[SCAN+rVV10] PbSn5Te6 (C2/m), (010) surface, 6.7 Å film: work function = 4.6 eV